1. GaTeCl (space group Pnnm): r2SCAN+rVV10 shear modulus 15.4 GPa, Young's modulus 37.6 GPa, Poisson ratio 0.22, density 4.49 g/cm³, hydrostatic bulk modulus 20.2 GPa, universal anisotropy index 1.3 [experimental value: GaTeCl (phase not stated): density = 4.17 g/cm³]
2. LaMg3Cu (space group P21/m): r2SCAN meta-GGA mean Bader basin volume (La) 27.3 Å³, mean Bader basin volume (Mg) 17.7 Å³, mean Bader basin volume (Cu) 37.5 Å³